We ran LDA on HfS4V [P-3m1] and found that its DOS near E_F (about ±0.4 eV) is 0.455 states/eV per atom, its spin polarisation in the vicinity of the Fermi level is 48.53 % and its maximum site-projected spin moment is 0.943 μB. When Mo3ReS8 [Imm2] is calculated with rev-vdW-DF2, the DOS near E_F (about ±0.4 eV) is 0.246 states/eV per atom. When GeNi4Si3 [P21] is calculated with optB88-vdW, the DOS near E_F (about ±0.4 eV) is 0.320 states/eV per atom. When NbSe8Sn2W [P3m1] (at 6 GPa) is calculated with r2SCAN+rVV10, the DOS near E_F (about ±0.4 eV) is 0.372 states/eV per atom.